crystal	space group	method	remark	highest zone-center phonon frequency [cm⁻¹]
AuAgMg2	P4/mmm	MACE-MPA-0 (machine-learned potential)	without LO-TO splitting	234
FePtNi₂	Pmma, #51	PET-OMat-S (machine-learned potential)	without LO-TO splitting	244